DFT results

Q: What does LDA on r2SCAN+rVV10 geometries give for the short-circuited Ru(0001)/Pca2_1-HfO₂(111)/Ru(0001) heterostructure (6 cation planes thick, hcp Ru strained to fit the film, abrupt single-domain model, polarization counted from cubic fluorite, with 1/2 O removed and 1/2 F added for each outermost cation at its top interface, polarized toward the top interface) (remark: not checked against measurements; includes any change in the interface's reconstruction)?
A: The energy change from the stoichiometric interface (relative to O2 and F2 at 0 K, uncorrected) is -0.04 eV per O replaced.